Simulation summary

TiSi₂ (titanium silicide) (Fddd), free-standing 1.24 nm thick (111) film, cell setting a shortest and c longest, 20 layers thick, Si termination top and bottom with the cut 0.28 Å above the next Si layer, ordered adsorbed H at 4.4 nm⁻² on the top side only
functional: r2SCAN
remark: not checked against measurements; for the clean film: partly reconstructed from the ideal cut
energy of adsorption per hydrogen atom from 1/2 H₂, negative when bound, neglecting zero-point vibrations: -0.34 eV